First-principles data

Formula, Space group, Case, Functional, Remark, Result
CsTcF6, R-3m, -, mTASK, "doubtful: a missing or small moment may come from starting with too little spin, or none", calculated E_gap 0.00 eV
La₈P₄Se₂S, "C2/m, #12", "-2.4% uniaxial strain along [010], other dimensions held", HSE12+SOC, -, DOS near E_F (about ±0.4 eV) 0.360 states/eV per atom